Task: estimate the EAM (force field) result for Au4Ag5 (space group I4/mmm, #139) (remark: without LO-TO splitting).
Answer: ω_max(Γ) 155 cm-1

Q: What does DFT (PBEsol) give for Lu3NbO7 (space group Pnma, #62) (fixed La3NbO7 cell) (remark: doubtful)?
A: The average nearest-neighbor distance is 2.083 Å.